Simulation summary

Compound  Space group  System  Method  Remark  Result
AlCu5Ti6  P4mm  neutral Al antisite on the Ti site (site 5 of 6), calculated in a cell of 48 atoms  N12  -  density of states within about 0.4 eV of the Fermi energy 0.651 states/eV per atom
NiPdHf3Si3  Amm2  -  TM  -  density of states within about 0.4 eV of the Fermi energy 0.427 states/eV per atom
Al5RhMoW  P4/mmm  -  DFT (PBEsol)  -  density of states within about 0.4 eV of the Fermi energy 0.668 states/eV per atom
ZrIrAs  P31m  Si substituting for As (next to 3 Ir and 6 Zr), 1 in 9  MS-B86bl  doubtful: the average over energy may be far from the value at the Fermi level itself, and can even change the other way  density of states within about 0.4 eV of the Fermi energy 0.573 states/eV per atom
Ti2GeN  P6_3/mmc  -  HSE12s  -  density of states within about 0.4 eV of the Fermi energy 0.439 states/eV per atom
Bi4RhLa2  P-4m2  -  hybrid DFT (HSE06)  -  density of states within about 0.4 eV of the Fermi energy 0.548 states/eV per atom
BaIrGe  P4/nmm  As substituting for Ge, 1 in 16  BEEF-vdW  -  density of states within about 0.4 eV of the Fermi energy 0.565 states/eV per atom
InTi4N2S  P-6m2  Tl substitutional on In, 1 out of 4  r2SCAN+D3(BJ)-ATM  -  density of states within about 0.4 eV of the Fermi energy 0.482 states/eV per atom
In6Au4Ba  P-6m2  Pb substitutional on In (11-fold site), 1 out of 18  DFT (r2SCAN)  doubtful  density of states within about 0.4 eV of the Fermi energy 0.368 states/eV per atom
GeSi12C  R3m  P substitutional on Ge, 1 out of 4  DFT (r2SCAN)  -  density of states within about 0.4 eV of the Fermi energy 0.109 states/eV per atom
Al2GaCuRh2Hf3  Cm  Zn substitutional on Al, 1 out of 6  hybrid DFT (HSE06)  doubtful: the average over energy may be far from the value at the Fermi level itself, and can even change the other way  density of states within about 0.4 eV of the Fermi energy 0.247 states/eV per atom
Pb4Mg3S7  R-3m  -  DFT (PBEsol)  -  density of states within about 0.4 eV of the Fermi energy 0.044 states/eV per atom
pašavaite (Pb2Pd3Te2)  -  neutral Pd vacancy (10-fold site), calculated in a cell of 28 atoms  DFT (r2SCAN)  -  density of states within about 0.4 eV of the Fermi energy 0.308 states/eV per atom
SnPd2Sr5  Fmmm  neutral native Sn interstitial, calculated in a cell of 32 atoms  rev-vdW-DF2  doubtful: a label or description may not fit the structure that was computed  density of states within about 0.4 eV of the Fermi energy 0.540 states/eV per atom
Bi2FeZr3Sc3  P-62m  W substitutional on Zr, doped with 16.7% tungsten  r2SCAN+rVV10  doubtful: the cells may differ in a second way, such as a distortion that only some of them made, so their differences needn't come from the stated change  density of states within about 0.4 eV of the Fermi energy 0.873 states/eV per atom
Cu4Pt3  R3  -  DFT (PBEsol)  -  density of states within about 0.4 eV of the Fermi energy 0.705 states/eV per atom
half-Heusler PdMgSb  -  Sn substitutional on Sb, doped with 7.69% tin  hybrid DFT (HSE06)  -  density of states within about 0.4 eV of the Fermi energy 0.333 states/eV per atom
La3CaTe4  P6_3/mmc  Se substitutional on Te (next to 3 Ca and 3 La), doped with 12.5% selenium  HSE03  -  density of states within about 0.4 eV of the Fermi energy 0.466 states/eV per atom
rutile VO2  P4_2/mnm  Ag substitutional on vanadium, 1 out of 8  OFR2  -  density of states within about 0.4 eV of the Fermi energy 0.337 states/eV per atom; spin polarization ratio near the Fermi energy 83.12 %; M_tot per cell 4 μB; maximum spin magnetic moment on a single atom 1.321 μB
Ga5Co  I4/mcm  neutral B at an interstitial site, calculated in a cell of 24 atoms  HSEsol  -  density of states within about 0.4 eV of the Fermi energy 0.175 states/eV per atom
Nb2CSe2  -  nanosheet  SG4  -  density of states within about 0.4 eV of the Fermi energy 0.243 states/eV per atom
Al4Pd2RuLa  R-3m  -  HSE12s  -  density of states within about 0.4 eV of the Fermi energy 0.336 states/eV per atom
Nb2TiN3  P-6m2  H substitutional on N (site 2 of 3), doped with 16.7% hydrogen  LAK  -  density of states within about 0.4 eV of the Fermi energy 0.357 states/eV per atom
Ag3Ti4  I4/mmm  -  r2SCAN+SOC  -  density of states within about 0.4 eV of the Fermi energy 0.602 states/eV per atom
Ta2WVS8  P-6m2  Bi substituting for S (site 4 of 4), 1 in 24  r2SCAN+rVV10  -  density of states within about 0.4 eV of the Fermi energy 0.448 states/eV per atom; spin polarization ratio near the Fermi energy -6.60 %; maximum spin magnetic moment on a single atom 1.015 μB
Mo3TaS7Te  P3m1  As substitutional on S (site 1 of 7), 1 out of 28  optB88-vdW  -  density of states within about 0.4 eV of the Fermi energy 0.247 states/eV per atom
L12 Al3Ti  -  Nb substitutional on Al, 1 out of 24  r2SCAN+SOC  -  density of states within about 0.4 eV of the Fermi energy 0.480 states/eV per atom
LaTi2Ir2  I4/mmm  neutral Ir-on-Ti antisite, 25-atom cell  BEEF-vdW  -  density of states within about 0.4 eV of the Fermi energy 0.860 states/eV per atom
ordered ZrBr1.5Cl1.5  P-62m  Te substitutional on Br, 1 out of 9  rVV10  -  density of states within about 0.4 eV of the Fermi energy 0.229 states/eV per atom
ZnLaSi  I4_1md  neutral Si vacancy, calculated in a cell of 30 atoms  hybrid DFT (HSE06)  -  density of states within about 0.4 eV of the Fermi energy 0.498 states/eV per atom
tetragonal YC2  I4/mmm  -  DFT-LDA  -  density of states within about 0.4 eV of the Fermi energy 0.249 states/eV per atom
Ga3Au4La2Sb  P-4m2  -  HSEsol  -  density of states within about 0.4 eV of the Fermi energy 0.398 states/eV per atom